amorphous oxide with a metal composition of In:Ga:Zn = 1:4:1, O atom (bonded to 1 In and 2 Ga; 3.46 Å from the defect) at an O vacancy holding one H (charge -1; as H on metal; the missing O was bonded to 2 Ga and 1 Zn; nearest metals Ga at 1.3 Å, Ga at 1.7 Å, Zn at 2.1 Å, Ga at 3.0 Å and Ga at 3.5 Å) / HSE06 on r²SCAN geometries (remark: such values missed their lab check; a learned potential made the glass; metals trap two of the electrons, and in HSE06 such forms are almost never as stable as charge +1) / oxygen-17 quadrupolar coupling C_Q 5.43 MHz
amorphous oxide with a metal composition of In:Ga:Zn = 5:1:6, O atom (bonded to 1 In, 1 Ga and 2 Zn at 1.92 to 2.15 Å), defect-free, melt-quenched sample 6 / LAK on r²SCAN geometries (remark: such values missed their lab check; a learned potential made the glass) / oxygen-17 quadrupolar coupling C_Q -1.97 MHz
amorphous Ga-Zn oxide (Ga:Zn = 1:1), O atom (bonded to 2 Ga and 1 Zn; 2.92 Å from the defect) at an O vacancy holding one H (charge +1; as H on metal; the missing O was bonded to 2 Ga and 1 Zn; nearest metals Ga at 1.8 Å, Zn at 2.0 Å, Ga at 3.1 Å, Ga at 3.5 Å and Zn at 3.6 Å) / LAK on r²SCAN geometries (remark: such values missed their lab check; a learned potential made the glass) / oxygen-17 quadrupolar coupling C_Q 4.24 MHz
amorphous In-Zn oxide (In:Zn = 2:1), O atom (bonded to 4 In; 3.55 Å from the defect) at interstitial H (charge -1; as a hydroxyl; nearest metals Zn at 2.4 Å, In at 2.6 Å, In at 2.7 Å, Zn at 2.8 Å and In at 2.9 Å) / r2SCAN (remark: such values missed their lab check; a learned potential made the glass; it may ionize in a larger cell; metals trap two of the electrons, and in HSE06 such forms are almost never as stable as charge +1; includes a lasting rearrangement of the glass; the sign means little, as η is near 1) / oxygen-17 quadrupolar coupling C_Q -2.26 MHz / electric-field-gradient (EFG) asymmetry η 1
amorphous In-Zn oxide (In:Zn = 5:1), O atom (bonded to 3 In at 2.07 to 2.14 Å), defect-free, quenched sample 7 / LAK on r²SCAN geometries (remark: such values missed their lab check; a learned potential made the glass) / oxygen-17 quadrupolar coupling C_Q 3.45 MHz
amorphous oxide with a metal composition of In:Ga:Zn = 3:1:1, O atom (bonded to 1 In, 1 Ga and 2 Zn; to 1 In, 1 Ga and 1 Zn without the defect; 3.17 Å from the defect) at an O vacancy holding two H (charge +2; as one H on metal and a hydroxyl; the missing O was bonded to 2 In and 1 Ga; nearest metals Ga at 1.7 Å, In at 2.3 Å, In at 2.9 Å, In at 3.3 Å and Zn at 3.4 Å) / r2SCAN (remark: such values missed their lab check; a learned potential made the glass; includes a lasting rearrangement of the glass) / oxygen-17 quadrupolar coupling C_Q -4.20 MHz / electric-field-gradient (EFG) asymmetry η 0.80
non-crystalline Ga-Zn oxide of metal composition Ga:Zn = 2:1, O atom (bonded to 2 Ga and 1 Zn at 1.84 to 1.89 Å), defect-free, melt-quenched sample 8 / LAK on r²SCAN geometries (remark: such values missed their lab check; a learned potential made the glass) / oxygen-17 quadrupolar coupling C_Q 4.33 MHz
amorphous oxide with a metal composition of In:Ga:Zn = 1:3:2, O atom (bonded to 2 Ga and 1 Zn; 3.43 Å from the defect) at an O vacancy holding one H (charge -1; as H on metal; the missing O was bonded to 2 In, 1 Ga and 1 Zn; nearest metals Ga at 2.1 Å, In at 2.2 Å, Zn at 2.2 Å, In at 2.4 Å and Zn at 3.2 Å) / HSE06 on r²SCAN geometries (remark: such values missed their lab check; a learned potential made the glass; it may ionize in a larger cell; metals trap two of the electrons, and in HSE06 such forms are almost never as stable as charge +1; the sign means little, as η is near 1) / oxygen-17 quadrupolar coupling C_Q -3.12 MHz